{"formula": "MgVAsO₂F₈", "sg": "No. 8", "case": "with the lattice vectors of MgNbVO₂F₈", "xc": "DD-RSH-CAM", "computed smallest valence-to-conduction band gap at the same k-point [eV]": 7.978}
{"formula": "BeC₂", "sg": "No. 136", "xc": "rev-vdW-DF2", "computed smallest valence-to-conduction band gap at the same k-point [eV]": 1.871}
{"formula": "MgZn₂S₃", "sg": "No. 156", "xc": "DFT (LDA)", "computed smallest valence-to-conduction band gap at the same k-point [eV]": 2.493}
{"formula": "MgCd2S3", "sg": "P-3m1", "case": "+3% biaxial strain in the (0001) plane", "xc": "TASK", "computed smallest valence-to-conduction band gap at the same k-point [eV]": 2.706}
{"formula": "LiZnBO₃", "sg": "No. 2", "xc": "DFT-r2SCAN", "computed smallest valence-to-conduction band gap at the same k-point [eV]": 4.504}
{"formula": "ScLu₂AlO₆", "sg": "No. 12", "xc": "DD-r2SCANH", "computed smallest valence-to-conduction band gap at the same k-point [eV]": 6.420}
{"formula": "GeSi7", "sg": "Cm", "case": "-2.4% biaxial strain in the (001) plane, other dimensions held", "xc": "GW (G0W0 from r2SCAN)", "computed smallest valence-to-conduction band gap at the same k-point [eV]": 1.505}
{"formula": "In₃AlAs₄", "sg": "No. 38", "xc": "revPBE0", "computed smallest valence-to-conduction band gap at the same k-point [eV]": 1.587}
{"formula": "ZnS", "sg": "No. 160", "case": "with the lattice vectors of ZnSe", "xc": "DFT-HSE06", "computed smallest valence-to-conduction band gap at the same k-point [eV]": 2.722, "observed": "unstrained ZnS (zinc blende, F-43m): band gap = 3.68 eV (direct, bulk)"}
{"formula": "GaAlN2", "sg": "R3m", "xc": "DFT (LDA)", "computed smallest valence-to-conduction band gap at the same k-point [eV]": 2.977}
{"formula": "GaAl₄Sb₂As₃", "sg": "No. 160", "xc": "evGW@r2SCAN", "computed smallest valence-to-conduction band gap at the same k-point [eV]": 1.181}
{"formula": "Lu₃TaO₇", "sg": "No. 20", "xc": "DFT-HSE06", "computed smallest valence-to-conduction band gap at the same k-point [eV]": 5.145}
{"formula": "CsPbO6I", "sg": "P312", "case": "at 10 GPa", "xc": "revPBE0", "computed smallest valence-to-conduction band gap at the same k-point [eV]": 4.215}
{"formula": "tetragonal scheelite BiVO4", "sg": "I41/a", "case": "-2% biaxial strain in the (001) plane", "xc": "SG4", "computed smallest valence-to-conduction band gap at the same k-point [eV]": 2.122}
{"formula": "cubic Cs₂AgSbBr₆", "xc": "HSEsol", "computed smallest valence-to-conduction band gap at the same k-point [eV]": 2.639}
{"formula": "MgHgBeS₃", "sg": "No. 44", "case": "-3% (001) biaxial strain", "xc": "DFT-HSE06", "computed smallest valence-to-conduction band gap at the same k-point [eV]": 2.535, "total energy per atom referenced to zero strain [meV/atom]": 9.746, "average in-plane stress (σxx + σyy)/2 (tensile > 0) [GPa]": -2.623}
{"formula": "YSc₂Al₃N₆", "sg": "No. 164", "xc": "DFT-HSE06", "computed smallest valence-to-conduction band gap at the same k-point [eV]": 2.064}
{"formula": "GeSn₃O₈", "sg": "No. 12", "xc": "HSEsol", "computed smallest valence-to-conduction band gap at the same k-point [eV]": 2.704}
{"formula": "TeSe₂", "sg": "No. 5", "xc": "DD-r2SCANH", "computed smallest valence-to-conduction band gap at the same k-point [eV]": 1.692}
{"formula": "GaN", "sg": "No. 136", "case": "pressurized to 4 GPa", "xc": "HSEsol", "computed smallest valence-to-conduction band gap at the same k-point [eV]": 3.260, "observed": "GaN (P63mc) at ambient pressure: band gap = 3.4 eV (bulk)"}
{"formula": "Tl₂ZrF₆", "sg": "No. 164", "case": "pressurized to 5 GPa", "xc": "TPSSh", "computed smallest valence-to-conduction band gap at the same k-point [eV]": 5.747}
{"formula": "Be₃Hg₂ZnTe₆", "sg": "No. 156", "xc": "MS0", "computed smallest valence-to-conduction band gap at the same k-point [eV]": 0.497}
{"formula": "Cu₂ZnSiSe₂Te₂", "sg": "No. 42", "case": "uniaxial strain ∥ [001]: +2%", "xc": "SCAN", "computed smallest valence-to-conduction band gap at the same k-point [eV]": 0.359}
{"formula": "GeSi₃", "sg": "No. 31", "xc": "PBEsol+SOC", "computed smallest valence-to-conduction band gap at the same k-point [eV]": 0.495}